DFT results

At the r²SCAN level, tetragonal Ru4LaP4 in No. 123 shows a volume-normalized absorption cross section of a small nanosphere in water (400–700 nm) of 15 μm²/μm³ and a volume-normalized absorption cross section of a small nanosphere in water (700–1350 nm) of 6.5 μm²/μm³.
At the r²SCAN level, hexagonal Ti4Zr3 in No. 176 shows a volume-normalized absorption cross section of a small nanosphere in water (400–700 nm) of 12 μm²/μm³ and a volume-normalized absorption cross section of a small nanosphere in water (700–1350 nm) of 3.7 μm²/μm³.